DFT results

transition-state theory on ωB97M-V//r²SCAN+rVV10 run on methylated amorphous SiO2 as a model for SiOCH, with 2.8 Si–CH3 nm⁻² and 1.4 OH nm⁻², reaction O-[C4H12NSi]* + Hf(NMe2)4 → O-Hf(NMe2)3* + [C4H12NSi]NMe2 (Hf(NMe2)4 = tetrakis(dimethylamido)hafnium) at a full inhibitor layer of bis(dimethylamino)dimethylsilane (bound by SiMe2(NMe2)2 + H* → SiC4H12N* + C2H7N; 0.7 per nm²), 1.45 nm² supercell, gas pressure 10 Pa (remark: not checked against measurements; one patch of a glass that a learned potential made; the slab may have a lower form; with estimated vibrations) finished: base-10 logarithm of the per-site net rate in s⁻¹ at 150 °C, assuming no competing reactions = -19.4, base-10 logarithm of the per-site net rate in s⁻¹ at 250 °C, assuming no competing reactions = -16.8, base-10 logarithm of the per-site net rate in s⁻¹ at 350 °C, assuming no competing reactions = -14.9